Calculated properties

Crystal; Case; Method; Remark; ¹⁹⁵Pt dipolar hyperfine constant A_dip (A∥ = A_iso + 2A_dip) [MHz]
diamond cubic silicon; Zn_Si-Pt_Si associate, charge -1, spin 1/2, about Cs symmetry, nucleus: Pt with 3 Si at 2.32 to 2.34 Å and 1 Zn at 2.54 Å, part of the defect and with the most spin; r²SCAN on HSE06 geometries; "transition-metal guests' couplings missed their lab check; sensitive to the k-mesh; rough, as it's sensitive to the k-mesh; the orbital term is left out, and may be large; in a test radical the isotropic part was over 25% off the all-electron value"; 232